According to DFT (LDA), the neutral point defect Sb_{As} in orthorhombic Al3AsSb2 (Imm2, orthorhombic) (30 atoms/cell) has an average outward breathing displacement of the defect's nearest neighbours of 0.152 angstrom and a max. displacement of host atoms of 0.160 angstrom.

At the revPBE level, Ge substituting for Sn in chalcopyrite BeSnAs2 (I-42d) (1 in 8) shows a computed maximum bandgap in the neighbourhood of the Fermi energy of 0.550 eV and a computed electronic gap between occupied and empty levels of 0.550 eV.